Calculations on VRh in Cmmm with r2SCAN yield a shear modulus of 99.2 GPa, a Young's modulus of 260 GPa, a Poisson ratio of 0.31, a density of 9.51 g/cm³, a hydrostatic bulk modulus of 226 GPa and a universal anisotropy index of 0.50.

Calculations on YInAl2 in P4/mmm with r2SCAN yield a field gradient Vzz (Y) of -0.86 ×10²¹ V/m², a field gradient's asymmetry (Y) of 0.00, a field gradient Vzz (In) of 10.2 ×10²¹ V/m², a field gradient's asymmetry (In) of 0.00, a quadrupole coupling size (In) of 190 MHz and a highest NQR line (In) of 31.6 MHz.

Calculations on Am1 Ba1 Bi1 Ca1 O6 in P-1, no. 2 with r2SCAN yield a volume of 15.8 Å³ per atom.

With HSE06, we obtain for Na1 O7 P2 Yb1 in P21/c, no. 14 a computed band gap of 5.01 eV.

Calculations on Y3RuGe3 in C2/m with r2SCAN yield a colour CIELAB (L*) of 71, a colour CIELAB (a*) of 0.00, a colour CIELAB (b*) of -3 and a colour CIELAB (C*) of 3.

With r²SCAN+rVV10, we obtain for C8H14Cu2N6O5 in C2/c, no. 15 an electrons per atom (filled shells, Cu 3d) of 9.3, a band centre from the valence band top (filled shells, Cu 3d) of -2.24 eV, an electrons per atom (filled shells, C 2p) of 2.3, a band centre from the valence band top (filled shells, C 2p) of -5.77 eV, an electrons per atom (filled shells, O 2p) of 4.7 and a band centre from the valence band top (filled shells, O 2p) of -4.53 eV.

With r²SCAN+rVV10, we obtain for Ra2SeS in R-3m an energy above hull of 4 meV/atom, a cohesive energy of 4.55 eV/atom, a density of 6.23 g/cm³ and a formation energy with spin-orbit coupling of -2.266 eV/atom.

With HSE06, we obtain for CsCeNb2O7 in P4/mmm a computed least direct gap of 2.10 eV.

With r2SCAN, we obtain for Fe2Co3Pt4 in C2/m a sizes of spin moments (with spin-orbit coupling, Fe) of 3.31 μB, a sizes of spin moments (with spin-orbit coupling, Co) of 2.08 μB, a sizes of spin moments (with spin-orbit coupling, Pt) of 0.38 μB and a net spin moment (with spin-orbit coupling) of 13.71 μB per formula unit.

Calculations on Al11 La1 Pd1 in C2/m, no. 12 with r2SCAN yield an interband ε2 (3 eV) of 14 and an interband ε2 (5 eV) of 4.7.

With r2SCAN, we obtain for Mn5 W1 in F-43m, no. 216 a permittivity at 633 nm (ε1) of -0.54 and a permittivity at 633 nm (ε2) of 37.

Calculations on Ir1 K2 O6 Pa1 in Fm-3m, no. 225 with r2SCAN yield a sizes of spin moments (with spin-orbit coupling, Ir) of 0.57 μB.